Simulation summary

gas-phase dissociative electron attachment e⁻ + Zr(MeCp)Me(OMe) → Zr(MeCp)(OMe)⁻ + CH3 by ωB97M-V//ωB97X-D3(BJ) (remark: not checked against measurements; a ground state's spin is unsure) -> thermochemical threshold Eth(0 K) 2.68 eV
the gas-phase dissociative ionization e⁻ + Si(SiH3)F3 → SiF3⁺ + SiH3 + 2 e⁻ by CCSD(T)//ωB97X-D3(BJ) (remark: not checked against measurements) -> thermochemical threshold Eth(0 K) 12.63 eV
dissociative electron capture by gaseous TiF4(C2H4) to give TiF3(C2H4) + F⁻ by PBE0-D3(BJ)//ωB97X-D3(BJ) (remark: not checked against measurements) -> thermochemical threshold Eth(0 K) 1.83 eV
electron-induced ion-pair dissociation of gaseous W(C6H6)(CO)2 into C6H6⁺ and W(CO)2⁻ by PBE0-D3(BJ)//ωB97X-D3(BJ) (remark: not checked against measurements) -> thermochemical threshold Eth(0 K) 10.96 eV
gas-phase EI fragmentation NbF2 + e⁻ → [NbF]⁺ + F + 2e⁻ by r²SCAN-D4//ωB97X-D3(BJ) (remark: not checked against measurements) -> thermochemical threshold Eth(0 K) 13.98 eV
gas-phase dissociative electron attachment e⁻ + InMe(SMe) → In(SMe)⁻ + CH3 by CCSD(T)//ωB97X-D3(BJ) (remark: not checked against measurements) -> thermochemical threshold Eth(0 K) 0.34 eV
electron-induced heterolytic cleavage SiCl2Br → SiCl2⁺ + Br⁻ in the gas phase by ωB97M-V//ωB97X-D3(BJ) (remark: not checked against measurements) -> thermochemical threshold Eth(0 K) 8.33 eV
gas-phase dissociative electron attachment e⁻ + ReO(OMe) → ReO⁻ + OCH3 by PBE0-D3(BJ)//ωB97X-D3(BJ) (remark: not checked against measurements) -> thermochemical threshold Eth(0 K) 2.99 eV
gas-phase dissociative electron attachment e⁻ + InCl3(PMe3) → InCl2(PMe3)⁻ + Cl by ωB97M-V//ωB97X-D3(BJ) (remark: not checked against measurements) -> thermochemical threshold Eth(0 K) 1.51 eV
dissociative (e,2e) reaction of gas-phase InH(OH)2 leading to neutral In(OH)2 and the H⁺ ion by B2GP-PLYP-D3(BJ)//ωB97X-D3(BJ) (remark: not checked against measurements) -> thermochemical threshold Eth(0 K) 16.38 eV
gas-phase dissociative electron attachment e⁻ + Ir(iPr-amd)(CO)2 → Ir(iPr-amd)(CO)⁻ + CO, iPr-amd: N,N'-diisopropylacetamidinato by B2GP-PLYP-D3(BJ)//ωB97X-D3(BJ) (remark: not checked against measurements) -> thermochemical threshold Eth(0 K) 1.72 eV
the gas-phase dissociative ionization e⁻ + MoCl4(OtBu) → MoCl3(OtBu)⁺ + Cl + 2 e⁻ by PBE0-D3(BJ)//ωB97X-D3(BJ) (remark: not checked against measurements) -> thermochemical threshold Eth(0 K) 10.14 eV
the gas-phase dissociative ionization e⁻ + ZrCl3(OSiMe3) → ZrCl2(OSiMe3)⁺ (rearranged) + Cl + 2 e⁻ by ωB97M-V//ωB97X-D3(BJ) (remark: not checked against measurements) -> thermochemical threshold Eth(0 K) 11.69 eV
gas-phase dissociative electron attachment e⁻ + SnCl3(OSiMe3) → SnCl3 + OSiMe3⁻ by ωB97M-V//ωB97X-D3(BJ) (remark: not checked against measurements) -> thermochemical threshold Eth(0 K) 0.98 eV
gas-phase dissociative ionization e⁻ + SbH2Et → SbHEt + H⁺ + 2 e⁻ by r²SCAN-D4//ωB97X-D3(BJ) (remark: not checked against measurements) -> thermochemical threshold Eth(0 K) 16.35 eV
dissociative (e,2e) reaction of gas-phase ZrF3Cl leading to neutral ZrF2Cl and the F⁺ ion by B2GP-PLYP-D3(BJ)//ωB97X-D3(BJ) (remark: not checked against measurements) -> thermochemical threshold Eth(0 K) 24.00 eV
electron-induced ion-pair dissociation of gaseous Rh(SiH3)(CO)3 into CO⁺ and Rh(SiH3)(CO)2⁻ by PBE0-D3(BJ)//ωB97X-D3(BJ) (remark: not checked against measurements) -> thermochemical threshold Eth(0 K) 13.76 eV
gas-phase dissociative electron attachment e⁻ + MgCl(OtBu) → MgCl + OtBu⁻ by ωB97M-V//ωB97X-D3(BJ) (remark: not checked against measurements) -> thermochemical threshold Eth(0 K) 2.38 eV
gas-phase dissociative electron attachment e⁻ + BF3(NCMe) → BF2(NCMe) + F⁻, NCMe: acetonitrile by ωB97M-V//ωB97X-D3(BJ) (remark: not checked against measurements) -> thermochemical threshold Eth(0 K) 2.55 eV
the gas-phase dissociative ionization e⁻ + SiCl2(OH) → SiCl2⁺ + OH + 2 e⁻ by B2GP-PLYP-D3(BJ)//ωB97X-D3(BJ) (remark: not checked against measurements) -> thermochemical threshold Eth(0 K) 13.08 eV
gas-phase EI fragmentation MoF2Cl + e⁻ → [MoF2]⁺ + Cl + 2e⁻ by CCSD(T)//ωB97X-D3(BJ) (remark: not checked against measurements) -> thermochemical threshold Eth(0 K) 12.96 eV
electron-induced heterolytic cleavage TaCl2(NH2) → TaCl(NH2)⁺ + Cl⁻ in the gas phase by B2GP-PLYP-D3(BJ)//ωB97X-D3(BJ) (remark: not checked against measurements; a ground state's spin is unsure) -> thermochemical threshold Eth(0 K) 8.52 eV
gas-phase dissociative ionization e⁻ + TiF4(NHMe2) → TiF4 + HNMe2⁺ + 2 e⁻ by B2GP-PLYP-D3(BJ)//ωB97X-D3(BJ) (remark: not checked against measurements) -> thermochemical threshold Eth(0 K) 9.18 eV
gas-phase dissociative ionization e⁻ + TaMeCl → TaCl + CH3⁺ + 2 e⁻ by ωB97M-V//ωB97X-D3(BJ) (remark: not checked against measurements; includes a large, rough spin-orbit shift; a ground state's spin is unsure) -> thermochemical threshold Eth(0 K) 12.61 eV
gas-phase dissociative ionization e⁻ + Mo(NtBu)Me2 → MoMe2⁺ + NtBu + 2 e⁻ by B2GP-PLYP-D3(BJ)//ωB97X-D3(BJ) (remark: not checked against measurements) -> thermochemical threshold Eth(0 K) 12.18 eV
gas-phase ion-pair formation e⁻ + AsCl2(SMe) → AsCl2⁺ + SMe⁻ + e⁻ by B2GP-PLYP-D3(BJ)//ωB97X-D3(BJ) (remark: not checked against measurements) -> thermochemical threshold Eth(0 K) 9.36 eV
the gas-phase dissociative ionization e⁻ + SnF4(CO) → SnF4 + CO⁺ + 2 e⁻ by PBE0-D3(BJ)//ωB97X-D3(BJ) (remark: not checked against measurements) -> thermochemical threshold Eth(0 K) 14.24 eV
gas-phase ion-pair formation e⁻ + GaMe2(NiPr2) → GaMe(NiPr2)⁺ + CH3⁻ + e⁻ by B2GP-PLYP-D3(BJ)//ωB97X-D3(BJ) (remark: not checked against measurements) -> thermochemical threshold Eth(0 K) 8.69 eV
gas-phase ion-pair formation e⁻ + AlMe(OiPr) → AlMe⁺ + OiPr⁻ + e⁻ by CCSD(T)//ωB97X-D3(BJ) (remark: not checked against measurements) -> thermochemical threshold Eth(0 K) 9.48 eV
gas-phase dissociative ionization e⁻ + BH(NHMe)2 → B(NHMe)2⁺ + H + 2 e⁻ by CCSD(T)//ωB97X-D3(BJ) (remark: not checked against measurements) -> thermochemical threshold Eth(0 K) 9.96 eV
the gas-phase dissociative ionization e⁻ + NMe2Pr → nPr⁺ (rearranged) + NMe2 + 2 e⁻, parent molecule: N,N-dimethylpropylamine by r²SCAN-D4//ωB97X-D3(BJ) -> thermochemical threshold Eth(0 K) 10.11 eV
dissociative (e,2e) reaction of gas-phase PbOCl2 leading to neutral PbOCl and the Cl⁺ ion by CCSD(T)//ωB97X-D3(BJ) (remark: not checked against measurements) -> thermochemical threshold Eth(0 K) 14.65 eV